Task: estimate the DFT-r2SCAN result for Mg4NiCu3 [P4/mmm].
Answer: position of the reflectivity dip 740 nm and R at the reflectance dip 67 %

Q: What does DFT-r2SCAN give for HfIr4Zn2Sn [P4/mmm]?
A: The position of the reflectivity dip is 510 nm and the R at the reflectance dip is 47 %.